Calculated properties

PBEsol on HSE06 geometries run on diamond cubic Si [Fd-3m, no. 227], vanadium interstitial, charge 0, spin 5/2, about Td symmetry, nucleus: V with 10 Si at 2.49 to 2.73 Å, part of the defect and with the most spin (remark: the ground state is unsure) finished: Voronoi spin population of the atom = 2.213 electrons
DD-PBE0 on HSE06 geometries run on beta-Si3N4, substitutional platinum impurity at the silicon site, charge -3, spin 1/2, about C1 symmetry, nucleus: Pt with 4 N at 2.00 to 2.28 Å and 1 Si at 2.30 Å, part of the defect and with the most spin finished: Voronoi spin population of the atom = 0.603 electrons
r2SCAN on HSE06 geometries run on 3C-SiC [F-43m], vacancy of C next to a vacancy of Si, 3C polytype, charge 0, spin 1, about C3v symmetry, nucleus: C with 4 Si at 1.88 to 1.91 Å, 2.98 Å from the atom with the most spin, mean of 3 alike finished: Voronoi spin population of the atom = 0.025 electrons
r2SCAN on HSE06 geometries run on baddeleyite-type HfO2, substitutional fluorine impurity at the oxygen site paired with a fluorine interstitial, charge -1, spin 1/2, on the O site with 3 Hf at a mean 2.08 Å, about C1 symmetry, nucleus: Hf with 7 O at 2.05 to 2.26 Å, 3.42 Å from the atom with the most spin finished: Voronoi spin population of the atom = 0.018 electrons
r2SCAN on HSE06 geometries run on α-quartz SiO2 [P3221], C on Si's site next to F on O's site, charge 0, spin 1/2, about C1 symmetry, nucleus: C with 3 O at 1.34 to 1.37 Å, part of the defect and with the most spin finished: Voronoi spin population of the atom = 0.672 electrons